{"compound": "BiSb5Te6", "space_group": "P3m1, trigonal", "method": "PBE+D3(BJ)", "volume per atom [Å³ per atom]": 31.5}